Simulation summary

Formula	Symmetry	System	Method	m_h* (harmonic average over directions) [m_0]
SrH2S2	P-3m1, No. 164	isolated sheet, 2 layers	r2SCAN+D3(BJ)	0.853
Cu2HfSe3	P21/m	sheet, 1 layer	vdW-DF-C09	0.560